Calculated properties

RbBe2F5 in C2 was studied in DFT-r2SCAN, where its shortest Be–F distance equals 1.49 Å and its shortest Rb–F distance equals 2.81 Å. Cs4HSeBr in I4mm was studied in r2SCAN+rVV10, where its energy above the hull (EAH) equals 41 meV atom⁻¹, its cohesive energy equals 2.58 eV/atom and its mass density equals 4.06 g/cm³. Within DFT-r2SCAN, Pd5AgGe in P4/mmm is found to have a n(Pd 4d) per atom summed over filled states of 9.4, a centre of gravity of the occupied Pd 4d states with respect to the Fermi energy of -2.50 eV, a n(Ag 4d) per atom summed over filled states of 9.8, a centre of gravity of the occupied Ag 4d states with respect to the Fermi energy of -4.26 eV, a n(Ge 4s) per atom summed over filled states of 1.4 and a centre of gravity of the occupied Ge 4s states with respect to the Fermi energy of -9.51 eV. rammelsbergite (nickel diarsenide) was studied in DFT-r2SCAN, where its average Ni Bader charge equals 0.09 e and its average As Bader charge equals -0.04 e.